DFT results

- reaction Ir(CH2CHCHCH2)(Cp)* → Ir(Cp)* + CH2CHCHCH2* on Ir(211) precovered with 7.7 O per nm², simulation cell of 1.82 nm² in the surface plane: rev-vdW-DF2 Ir-C distance in the transition state (breaking bond) 2.69 Å, magnitude of the transition state's imaginary frequency (rigid slab) 82 cm-1, net Bader charge on the adsorbate in the transition state 0.66 e, zero-point correction to the forward barrier -0.01 eV